DFT results

At the DFT-r2SCAN level, KHCO2 (Cmcm) shows a density of 2.04 g/cm³, an energy above competing phases of 96 meV/atom and a cohesive energy of 4.67 eV/atom. At the DFT-PBE level, F1 N1 V1 (P42/m) shows a density of 4.23 g/cm³, an energy above competing phases of 221 meV/atom, a cohesive energy of 5.52 eV/atom and a states at Fermi level of 0.26 per eV per atom. At the DFT-r2SCAN level, Ga3 Ni1 Sc3 Si2 (P-62m) shows a density of 5.23 g/cm³, an energy above competing phases of 33 meV/atom, a cohesive energy of 4.55 eV/atom and a states at Fermi level of 0.39 per eV per atom. At the DFT-r2SCAN level, Ba2 O6 Sr1 W1 (R-3) shows a density of 6.73 g/cm³ and a cohesive energy of 6.08 eV/atom. According to DFT-r2SCAN, TaVH2Se4 (P-6m2) has a density of 6.76 g/cm³, an energy above competing phases of 42 meV/atom and a cohesive energy of 4.13 eV/atom. At the DFT-PBE level, Rb2CuVS4 (Fddd) shows a density of 3.07 g/cm³ and a cohesive energy of 3.89 eV/atom. At the DFT-r2SCAN level, As2 Sb1 Sn1 (R-3m) shows a density of 6.70 g/cm³, a cohesive energy of 2.86 eV/atom and a states at Fermi level of 0.50 per eV per atom. At the optB86b-vdW level, Ba1 Bi2 Sb1 (P4/mmm) shows a density of 8.70 g/cm³, an energy above competing phases of 38 meV/atom and a states at Fermi level of 0.51 per eV per atom. According to DFT-r2SCAN, Lu1 S2 Tl1 (P-3m1) has a density of 7.26 g/cm³, an energy above competing phases of 34 meV/atom and a cohesive energy of 4.73 eV/atom. At the r2SCAN+U level, F6 Nb1 V1 (R-3) shows a density of 3.75 g/cm³ and an energy above competing phases of 112 meV/atom. At the DFT-r2SCAN level, Fe6AlSi (P4/mmm) shows a density of 6.92 g/cm³, an energy above competing phases of 13 meV/atom, a cohesive energy of 4.71 eV/atom and a states at Fermi level of 0.63 per eV per atom. According to r2SCAN+rVV10, BePO3F (C2/m) has a density of 2.58 g/cm³, an energy above competing phases of 14 meV/atom and a cohesive energy of 5.58 eV/atom. At the r2SCAN+U level, F5 Mn1 Rb1 (C2/c) shows a density of 3.63 g/cm³ and an energy above competing phases of 42 meV/atom. At the r2SCAN+rVV10 level, Cs1 F3 Sr1 (Pnma) shows a density of 4.39 g/cm³, an energy above competing phases of 21 meV/atom and a cohesive energy of 4.79 eV/atom. According to r2SCAN+rVV10, Ag1 Na2 Sb1 (F-43m) has a density of 5.27 g/cm³, an energy above competing phases of 52 meV/atom and a cohesive energy of 2.43 eV/atom. At the DFT-r2SCAN level, PdAu2In3 (Cmcm) shows a density of 11.58 g/cm³, a cohesive energy of 3.36 eV/atom and a states at Fermi level of 0.321 per eV per atom. According to DFT-r2SCAN, Lu3Co2In4 (P-6) has a density of 9.85 g/cm³, an energy above competing phases of 3 meV/atom, a cohesive energy of 3.95 eV/atom and a states at Fermi level of 0.32 per eV per atom. At the DFT-r2SCAN level, LiGdScAl (F-43m) shows a density of 4.36 g/cm³, a cohesive energy of 3.52 eV/atom and a states at Fermi level of 0.735 per eV per atom. According to DFT-r2SCAN, Bi1 Br3 O3 Y2 (C2/m) has a density of 5.57 g/cm³, an energy above competing phases of 61 meV/atom and a cohesive energy of 5.07 eV/atom. According to DFT-r2SCAN, Ca5 N6 Si2 (C2/m) has a density of 2.91 g/cm³, an energy above competing phases of 347 meV/atom and a cohesive energy of 4.73 eV/atom. At the DFT-PBE level, Al3 Hf2 Zr2 (P6/mmm) shows a density of 7.51 g/cm³, an energy above competing phases of 16 meV/atom, a cohesive energy of 5.48 eV/atom and a states at Fermi level of 0.52 per eV per atom. At the DFT-r2SCAN level, Li3 O5 V2 (C2/m) shows a density of 4.01 g/cm³, an energy above competing phases of 47 meV/atom and a cohesive energy of 5.35 eV/atom. At the DFT-r2SCAN level, Ba1 Bi1 F1 Ir1 (P4/nmm) shows a density of 9.94 g/cm³, a cohesive energy of 4.80 eV/atom and a states at Fermi level of 0.398 per eV per atom. At the DFT-PBE level, B4 Ir4 Nd1 (P42/n) shows a density of 13.47 g/cm³, an energy above competing phases of -58 meV/atom and a states at Fermi level of 0.29 per eV per atom. At the r2SCAN+D4 level, CdSeO3·H2O (Ama2) shows a density of 4.35 g/cm³ and an energy above competing phases of 12 meV/atom. When CdSeO3(H2O) (orthorhombic) is measured, the density is 4.355 g/cm³ (calculated from X-ray cell). According to DFT-PBE, Mg5 Pt6 Sc1 Sn3 (P3m1) has a density of 9.54 g/cm³, a cohesive energy of 4.40 eV/atom and a states at Fermi level of 0.40 per eV per atom. At the DFT-r2SCAN level, Ba1 O6 Pb1 Zr2 (P4/mmm) shows a density of 7.07 g/cm³, an energy above competing phases of 46 meV/atom and a cohesive energy of 6.45 eV/atom. According to DFT-r2SCAN, antifluorite Li2O (no spin) has a density of 2.06 g/cm³ and a cohesive energy of 3.97 eV/atom. Experiment gives Li2O (Fm-3m) a cohesive energy of 4.033 eV per atom. Experiment gives Li2O (cubic, Fm-3m) a density of 2.02 g/cm³ (298 K). According to DFT-r2SCAN, K2PtAs2 (Pbca) has a density of 5.98 g/cm³ and a cohesive energy of 3.19 eV/atom. According to r2SCAN+D4, As2 I3 S3 Sb1 (P21) has a density of 4.36 g/cm³ and an energy above competing phases of 27 meV/atom. According to DFT-r2SCAN, Al1 Co3 Mn4 (Amm2) has a density of 7.22 g/cm³, a cohesive energy of 4.08 eV/atom and a states at Fermi level of 0.28 per eV per atom. According to r2SCAN+U, Cr1 F1 O4 S1 (I-4) has a density of 3.80 g/cm³ and an energy above competing phases of 40 meV/atom.